First-principles data

Task: estimate the DFT-HSE06 result for BeTe (P42/mnm).
Answer: theoretical least direct gap 2.94 eV
In experiments on BeTe (zinc blende, F-43m), the smallest direct gap is 4.1 eV (300 K, optical reflection).

Q: What does DFT-PBE give for BaMgIn (Pnma)?
A: The volume is 34 Å³ per atom.

Task: estimate the DFT-r2SCAN result for Ba2Si5N8 (R3m).
Answer: energy of formation -1.3 eV per atom

Q: What does DFT-r2SCAN give for BaAuPb (P63/mmc)?
A: The net moment is 0.2 μB per atom.

Task: estimate the r2SCAN+U result for K2W4O13 (Fmm2).
Answer: net moment 0.0 μB per atom

Task: estimate the DFT-r2SCAN result for Ca2BiIrO6 (R-3).
Answer: largest atomic moment 0.77 μB, magnetisation 0.00 T and lead of parallel spins over the best other order -31 meV per magnetic atom

Task: estimate the a learned potential, harmonic, on a structure that the potential relaxed and DFT didn't result for RbMn3CrO8 (P-3m1) (element: Rb).
Answer: lowest optical phonon at Γ (negative if imaginary) by a learned potential 41 cm⁻¹, highest phonon at Γ without the LO shift by a learned potential 628 cm⁻¹, lowest phonon among the waves that double the cell (negative if imaginary) by a learned potential 19 cm⁻¹, most imaginary phonon (negative, or 0 if there is none) by a learned potential 0 cm⁻¹, top of the phonon spectrum by a learned potential 672 cm⁻¹ and mean phonon frequency by a learned potential 405 cm⁻¹

Task: estimate the DFT-PBE result for CaHf2SnO6 (Pmn21).
Answer: net moment 0.0 μB per atom

Task: estimate the DFT-HSE06 result for Be4ReN5 (I-4).
Answer: theoretical band gap 3.2 eV

Q: What does r2SCAN+D4 give for P2H4Cl2 (C2/m)?
A: The theoretical least direct gap is 2.74 eV.

Q: What does DFT-r2SCAN give for Sc2Pt2Ga (Immm)?
A: The energy of formation is -1.1 eV per atom.

Q: What does r2SCAN+rVV10 give for Tl3PbBr5 (P41)?
A: The energy of formation is -1.0 eV per atom.

Q: What does DFT-r2SCAN give for MgS (F-43m)?
A: The bulk modulus is 60 GPa.
As measured, MgS (Fm-3m) has a bulk modulus of 78.9 GPa.

Q: What does DFT-r2SCAN give for BaSc2O4 (Cmcm)?
A: The energy of formation is -3.5 eV per atom.

Task: estimate the DFT-PBE result for NiTa2O6 (Immm).
Answer: density 7.82 g/cm³, energy above competing phases 100 meV/atom and cohesive energy 6.71 eV/atom

Task: estimate the DFT-r2SCAN result for Cr2SiB2 (Pmmn) (ISPIN = 1).
Answer: density 5.73 g/cm³, cohesive energy 5.08 eV/atom and states at Fermi level 0.542 per eV per atom